rock salt Al0.67Sc0.33N with Zn on 4.17% of the cation sites and Si on 4.17% of the cation sites (stress-free, one quasi-random Al28Sc16Si2Zn2N48 cell) was studied in r2SCAN+rVV10, where its effective coordination number (ECN) of Si equals 5.7, its mean bond length of silicon atoms equals 1.962 Å, its effective coordination number (ECN) of N equals 5.7 and its mean bond length of nitrogen atoms equals 2.089 Å.